With r²SCAN, we obtain for Cu₁₄Ni₁₅TiH₁₆ (space group P1) a density of 8.32 g/cm³, an energy above competing phases of 21 meV/atom, a cohesive energy of 3.65 eV/atom and a states at Fermi level of 0.29 per eV per atom.